- ZrF4(-111) in the β phase, ligand transfer F* + AlH(CH3)2 → H* + AlF(CH3)2, which hands H to a top Zr atom (originally bonded to 6 F), 1.80 nm² cell: r2SCAN+rVV10 length of the new H-Zr bond in the product 1.84 Å